First-principles data

r²SCAN+U run on CoPt2RhO5 in Imm2, orthorhombic (remark: the magnetic order is undecided) finished: largest atomic moment = 2.51 μB, magnetisation = 0.06 T, size of the spin polarisation at Fermi level = 41 %, lead of parallel spins over the best other order = -2 meV per magnetic atom
r2SCAN run on LiCrSb4O8 in P-4b2, tetragonal (remark: the magnetic order is undecided) finished: largest atomic moment = 2.40 μB, magnetisation = 0.17 T, lead of parallel spins over the best other order = -1 meV per magnetic atom
r²SCAN+U run on CuOsF6 in P-1 (remark: the magnetic order is undecided) finished: largest atomic moment = 1.05 μB, magnetisation = 0.00 T, lead of parallel spins over the best other order = -1 meV per magnetic atom
r²SCAN+U run on SrMn(CO3)2 in R-3, rhombohedral finished: largest atomic moment = 4.29 μB, magnetisation = 0.00 T, lead of parallel spins over the best other order = -4 meV per magnetic atom
r2SCAN run on CuAl2S4 in Fd-3m, cubic (remark: the magnetic order is undecided) finished: largest atomic moment = 0.15 μB, magnetisation = 0.00 T, size of the spin polarisation at Fermi level = 0.00 %, lead of parallel spins over the best other order = -1 meV per magnetic atom
r2SCAN run on MnGaN2 in Pna21, orthorhombic finished: largest atomic moment = 3.15 μB, magnetisation = 0.00 T, lead of parallel spins over the best other order = -27 meV per magnetic atom
r²SCAN+U run on LiNiO2 in Pmmn finished: largest atomic moment = 0.92 μB, magnetisation = 0.00 T, lead of parallel spins over the best other order = -86 meV per magnetic atom
r2SCAN run on Sc2CN in R-3m, rhombohedral (remark: the magnetic order is undecided) finished: largest atomic moment = 0.23 μB, magnetisation = 0.08 T, size of the spin polarisation at Fermi level = 0.00 %, lead of parallel spins over the best other order = 2 meV per magnetic atom